First-principles data

* ScPb2SbO6 [No. 123], P4/mmm-type order, 33% pairs of dissimilar atoms: rSCAN (remark: doubtful: it includes the strain energy of another functional's geometry) ΔE vs. Fm-3m order 71.43 meV per atom
* Cs2AgSbCl6 [No. 123], P4/mmm-type order, 33% pairs of dissimilar atoms: PBEsol ΔE vs. Fm-3m order 48.37 meV per atom
* Ni2CuSn [No. 123], P4/mmm-type order, 33% pairs of dissimilar atoms: PBEsol (remark: doubtful: it includes the strain energy of another functional's geometry) ΔE vs. Fm-3m order 110.6 meV per atom
* Ba2ScSbO6 [No. 123], P4/mmm-type order, 67% pairs of dissimilar atoms: r²SCAN ΔE vs. Fm-3m order 37.26 meV per atom
* Ba2ScNbO6 [No. 123], P4/mmm-type order, 67% pairs of dissimilar atoms: PBE (remark: doubtful: it includes the strain energy of another functional's geometry) ΔE vs. Fm-3m order 19.14 meV per atom
* Ti6AgAu [No. 123], P4/mmm-type order, 33% pairs of dissimilar atoms: EAM (force field) ΔE vs. Fm-3m order 1.187 meV per atom
* Ba2FeMoO6 [No. 123], P4/mmm-type order, 67% pairs of dissimilar atoms: SevenNet-0 (machine-learned potential) ΔE vs. Fm-3m order 35.15 meV per atom
* Cs2YAgCl6 [No. 123], P4/mmm-type order, 67% pairs of dissimilar atoms: PBEsol ΔE vs. Fm-3m order 27.48 meV per atom
* Cs2LiYCl6 [No. 123], P4/mmm-type order, 33% pairs of dissimilar atoms: HSE06 (remark: doubtful: it includes the strain energy of another functional's geometry) ΔE vs. Fm-3m order 70.14 meV per atom
* Cs2LiLaCl6 [No. 123], P4/mmm-type order, 33% pairs of dissimilar atoms: PBE+D3(BJ) (remark: doubtful: it includes the strain energy of another functional's geometry) ΔE vs. Fm-3m order 80.53 meV per atom
* Cs2AgYF6 [No. 123], P4/mmm-type order, 67% pairs of dissimilar atoms: LDA ΔE vs. Fm-3m order 31.35 meV per atom
* Cs2PbSnBr6 [No. 123], P4/mmm-type order, 33% pairs of dissimilar atoms: PBEsol ΔE vs. Fm-3m order 0.574 meV per atom
* BaSrTi2O6 [P4/mmm], P4/mmm order with 33% unlike pairs: PBEsol ΔE vs. Fm-3m order -6.918 meV per atom
* Cs2NaYCl6 [No. 123], P4/mmm-type order, 67% pairs of dissimilar atoms: PBEsol ΔE vs. Fm-3m order 37.70 meV per atom
* Ba2YBiO6 [No. 123], P4/mmm-type order, 67% pairs of dissimilar atoms: LDA (remark: doubtful: it includes the strain energy of another functional's geometry) ΔE vs. Fm-3m order 46.15 meV per atom
* Ba2ZrSnO6 [No. 123], P4/mmm-type order, 33% pairs of dissimilar atoms: PBE ΔE vs. Fm-3m order 15.89 meV per atom
* MnNi2Si [No. 221]: LDA (remark: not the ground state; doubtful: it includes the strain energy of another functional's geometry) ΔE vs. Fm-3m order 96.37 meV per atom